DFT results

At the GGA-PBEsol level, ordered Sn0.375Ge0.625 [Pm] (+1% biaxial strain parallel to (001)) shows a near-Fermi-level density of states (DOS, window half-width ≈ 0.2 eV) of 0.124 states/eV per atom, an energy relative to the unstrained structure of 1.631 meV atom⁻¹ and a mean in-plane normal stress in the tension-positive convention of 1.058 GPa.